PtBi2 [P31m, no. 157] by r2SCAN, from the optical spectrum → plasma energy of the free electrons 3.35 eV